Simulation summary

amorphous InZnO_x (In/Zn = 5/1), In atom (bonded to 6 O at 2.12 to 2.34 Å) (the highest in coupling of 3 such), defect-free, quenched sample 4 / r²SCAN with semicore states (remark: such values missed their lab check, which had only other elements; a learned potential made the glass) / indium-115 quadrupolar coupling C_Q 229 MHz
amorphous InGaO_x (In/Ga = 3/1), In atom (bonded to 6 O at 2.06 to 2.48 Å), defect-free, quenched sample 5 / r²SCAN with semicore states (remark: such values missed their lab check, which had only other elements; a learned potential made the glass) / indium-115 quadrupolar coupling C_Q 326 MHz